Computed values

According to r2SCAN, Hf2In2N (space group #166) (in the Ti2In2N lattice) has a lowest optical phonon frequency at Γ (imaginary shown as negative) of 58.70 cm-1.
At the r2SCAN level, CuCd2GaSe4 (space group #82) (biaxial ε_∥ = -2.4%, (110) plane) shows a lowest optical phonon frequency at Γ (imaginary shown as negative) of 44.90 cm-1.
According to PET-OMAD-S (machine-learned potential), CsTl2I3 (space group #164) has a lowest optical phonon frequency at Γ (imaginary shown as negative) of 29.47 cm-1.
At the MACE-MPA-0 (machine-learned potential) level, Cd3Mn3Se4Te2 (space group P3m1) (remark: not the ground state) shows a lowest optical phonon frequency at Γ (imaginary shown as negative) of 21.27 cm-1.
At the PBEsol level, ScHfTi2C4 (space group #10) shows a lowest optical phonon frequency at Γ (imaginary shown as negative) of 187.7 cm-1, an electron-phonon mass enhancement parameter λ of 0.249 and an electron mean free path at 300 K of 17.16 nm.
According to MACE-MPA-0+D3(BJ) (machine-learned potential), Cs2SnHgBr6 (space group #148) has a lowest optical phonon frequency at Γ (imaginary shown as negative) of 10.61 cm-1.
At the PET-OMAD-S (machine-learned potential) level, SrPdAs (space group #194) (in the SrPdP lattice) shows a lowest optical phonon frequency at Γ (imaginary shown as negative) of 38.02 cm-1.
According to HSE06, Mg2YAg (space group #216) has a lowest optical phonon frequency at Γ (imaginary shown as negative) of 100.5 cm-1.
At the SevenNet-0 (machine-learned potential) level, Ni3Al2Si (space group P4/mmm) shows a lowest optical phonon frequency at Γ (imaginary shown as negative) of 107.9 cm-1.
According to HSE06, CdZn4S2Te3 (space group #160) has a lowest optical phonon frequency at Γ (imaginary shown as negative) of 29.39 cm-1.
At the PBEsol level, ZrNiAs (space group #194) shows a lowest optical phonon frequency at Γ (imaginary shown as negative) of 70.82 cm-1.
According to r2SCAN, Hf2RuAu (space group #225) has a lowest optical phonon frequency at Γ (imaginary shown as negative) of 62.20 cm-1.